Hf at the Σ5 (001) twist grain boundary in fcc Rh, most stable site, one solute atom per 0.72 nm² by r2SCAN => shortest Hf-Rh distance from the solute 2.76 Å, Bader charge of the Hf solute 1.81 e, Voronoi volume of the Hf solute 15.8 Å³